Simulation summary

Q: What does r2SCAN+rVV10 give for Rh2Pd6ZnIn7 (Fd-3m)?
A: The ΔHf is -0.55 eV/atom.

Task: estimate the HSE06 result for Sr16Ti15TeO48 (Fm-3m).
Answer: ΔHf -3.16 eV/atom

Q: What does r2SCAN give for Sc2Rh3Al9 (No. 15)?
A: The ΔHf is -0.86 eV/atom.

Task: estimate the r2SCAN+rVV10 result for ordered Cd0.5Zn0.5S (No. 65).
Answer: ΔHf -0.82 eV/atom

Q: What does r2SCAN give for La7YZr6N14 (No. 148)?
A: The ΔHf is -1.75 eV/atom.

Task: estimate the r2SCAN result for Al3TaW3N8 (No. 194).
Answer: ΔHf -1.00 eV/atom

Task: estimate the r2SCAN+rVV10 result for Cs2Au2TiTe4 (No. 132).
Answer: ΔHf -0.83 eV/atom

Q: What does r2SCAN+rVV10 give for K3Ba2La3Pt4Zn4C12 (No. 156)?
A: The ΔHf is -0.41 eV/atom.

Task: estimate the r2SCAN result for NaCaLa3O6 (No. 167).
Answer: ΔHf -3.25 eV/atom

Q: What does r2SCANh give for Sn7Ge15IrO44(PO4) (No. 1)?
A: The ΔHf is -1.75 eV/atom.

Q: What does r2SCAN+U give for MgCo2Al6O12 (I41/amd)?
A: The ΔHf is -3.00 eV/atom.

Q: What does r2SCAN give for Pt4Cu4Al (No. 139)?
A: The ΔHf is -0.32 eV/atom.